- strontianite (strontium carbonate): PBEsol (remark: doubtful) hole mass (harmonic mean over directions) 1.897 m_e